{"compound": "Ga-site-doped GaAs (F-43m) with 6.9×10²⁰ Ca atoms per cm³ (3.12% of that sublattice)", "system": "without spin-orbit coupling, periodic arrangement of neutral dopant atoms, undoped bulk r2SCAN cell dimensions", "method": "TASK on r2SCAN geometries", "remark": "the same calculation in HSE06 missed its lab check", "theoretical band gap change of the undoped host at the same hole concentration in a jellium background [eV]": 0.009, "optical band gap widening (undoped host, same hole concentration, jellium background) [eV]": 0.429, "optical effective mass for the same hole doping modelled by a uniform neutralising background instead of dopants [mₑ]": 0.402, "unscreened intraband plasma energy ħω_p of the undoped host cell charged with an equal number of holes in jellium [eV]": 1.54}